Computed values

r2SCAN run on Sc2MgZr [R3m] finished: σ_abs/V for a small spherical nanoparticle in water at λ = 400–700 nm = 22 μm²/μm³, σ_abs/V for a small spherical nanoparticle in water at λ = 700–1350 nm = 4.3 μm²/μm³
HSE06 run on Rb2SF6 [Fm-3m, No. 225] finished: calculated energy gap = 5.10 eV